Formula  Space group  System  Method  Remark  Result
HfPd9Sc2  P4/mmm, no. 123  neutral palladium vacancy (V_{Pd}) (site 3 of 4), 24 atoms per supercell, pure elements as reference  MS1  doubtful: it includes the strain energy of another functional's geometry  defect formation energy 2.1 eV
Ir6TaZr  P4/mmm, no. 123  -  r²SCAN+SOC  -  density of states within about 0.4 eV of the Fermi level 0.522 states/eV per atom
Mg6Zn2SeS5Te2  Fmm2  -  LMBJ  -  mean electron mass 0.32 m_e
Zr3CoSi3  C2/m  neutral Zr vacancy (8-fold site), 42-atom cell  r2SCAN  -  density of states within about 0.4 eV of the Fermi level 0.533 states/eV per atom